Calculated properties

When La2Nb3Si4 (P2_1/c, no. 14) is calculated with r2SCAN, the states at the Fermi level is 0.53 per eV per atom.

We ran r2SCAN on BaMg2RhGa (P4/mmm, no. 123) and found that its states at the Fermi level is 0.38 per eV per atom.

When Zn3Al12Ge (P4/mmm, no. 123) is calculated with r2SCAN, the states at the Fermi level is 0.35 per eV per atom.

When NbMnNi (Imma, no. 74) is calculated with r2SCAN, the states at the Fermi level is 1.17 per eV per atom.

We ran r2SCAN on V4Ru5Pd (P4/mmm, no. 123) and found that its states at the Fermi level is 0.81 per eV per atom.

When CoPd2Te6 (C2/m, no. 12) is calculated with r²SCAN+rVV10, the states at the Fermi level is 0.33 per eV per atom.

We ran r2SCAN on ZrTa4Ir5 (P4/mmm, no. 123) and found that its states at the Fermi level is 0.77 per eV per atom.

We ran r2SCAN on TaNbPd2B2 (Amm2, no. 38) and found that its states at the Fermi level is 0.40 per eV per atom.

When Ti4RhZn (P4/mmm, no. 123) is calculated with r2SCAN, the states at the Fermi level is 0.63 per eV per atom.

When La2Co5B4 (C2/m, no. 12) is calculated with r2SCAN, the states at the Fermi level is 0.50 per eV per atom.

When B2 NiSi (Pm-3m, no. 221) is calculated with r2SCAN, the states at the Fermi level is 0.21 per eV per atom.

When ScGaSn (Cmcm, no. 63) is calculated with r2SCAN, the states at the Fermi level is 0.50 per eV per atom.